Computed values

SnP2O7 (space group P-1, no. 2) was studied in r²SCAN, where its formation energy relative to the convex hull equals 0.0 meV per atom, its cohesive energy per atom equals 5.23 eV per atom, its D_calc equals 3.58 g/cm3 and its E_form (SOC) equals -2.235 eV per atom.
Within r²SCAN, Al2CTe (space group I-42d, no. 122) (at T = 600 K) is found to have a median free path ℓ of the phonons that carry heat of 76 nm, a median group speed of heat-conducting phonon modes of 3.2 km/s and a median τ of heat-carrying phonons of 21 ps.
Electrons as charge carriers in zinc hafnium oxide ZnHfO3 (space group R-3c, no. 167) was studied in r2SCAN+SOC, where its Seebeck coefficient S at T = 900 K and doping concentration 1e+18 cm⁻³ equals -526 uV/K, its Seebeck coefficient S at T = 900 K and doping concentration 1e+19 cm⁻³ equals -330 uV/K and its Seebeck coefficient S at T = 900 K and doping concentration 1e+20 cm⁻³ equals -150 uV/K.
Within r²SCAN, Sr2ScGaS5 (space group Cmc21) is found to have an average longitudinal optical (LO) phonon energy of 34 meV.
the magnesium cadmium oxide MgCd3O4 (space group P-43m, no. 215) was studied in r²SCAN (remark: without LO-TO splitting), where its maximum zone-center phonon frequency (no LO-TO splitting) equals 504 cm^-1.
Within r²SCAN, Na6WP4 (space group P63mc) is found to have a powder d_eff of 27.7 pm/V, a maximum SHG coefficient d for parallel pump and harmonic polarizations of 62.5 pm/V and a Miller's rule coefficient Δ of 0.270 pm/V.
Within r²SCAN, the scandium rhodium boride Sc3Rh5B2 (space group P4/mbm, no. 127) is found to have a phonon energy at 50% accumulation of the 77 K electrical resistivity of 15 meV.
the hafnium zirconium nitride Hf2ZrN (space group Cmmm, no. 65) was studied in r²SCAN, where its ħω_p equals 3.7 eV, its root-mean-square Fermi velocity equals 0.49 ×10⁶ m/s, its spin-summed Fermi-level DOS equals 0.39 per eV per atom, its electron-phonon coupling strength equals 0.30, its transport e-ph coupling strength (λ_tr) equals 0.35 and its phonon energy ħω where cumulative λ_tr(ω) reaches λ_tr/2 equals 20 meV.
3R-WSe2 (at T = 600 K) was studied in r2SCAN+rVV10, where its κ_L,a equals 27 W/m-K, its LTC along the b-axis equals 27 W/m-K and its κ_ph ∥ c equals 1.0 W/m-K.
the calcium manganese nitride Ca3MnN3 (space group Cmcm, no. 63) (at T = 600 K) was studied in r²SCAN, where its median free path ℓ of the phonons that carry heat equals 11 nm, its median group speed of heat-conducting phonon modes equals 3.6 km/s and its median τ of heat-carrying phonons equals 2.9 ps.
Within r2SCAN+U+rVV10, the cesium manganese chloride Cs4Mn3Cl10 (space group I4/mmm, no. 139) is found to have an avg. on-site spring constant k of Cs of 32 N/m, an avg. on-site spring constant k of Mn of 77 N/m and an avg. on-site spring constant k of Cl of 50 N/m.
Electrons as charge carriers in Sr4SbAsO (space group I4mm, no. 107) was studied in HSE06+SOC, where its Seebeck coefficient S at T = 600 K and doping concentration 1e+18 cm⁻³ equals -441 uV/K, its Seebeck coefficient S at T = 600 K and doping concentration 1e+19 cm⁻³ equals -249 uV/K and its Seebeck coefficient S at T = 600 K and doping concentration 1e+20 cm⁻³ equals -96 uV/K.